DFT results

Eu₂Cl₃F (Pn3̄m) by PBEsol (remark: doubtful: the cell and its end members may not have kept one structure) → formation energy referenced to the Fm3̄m phases of EuF₂ and EuCl₂ 121.8 meV atom⁻¹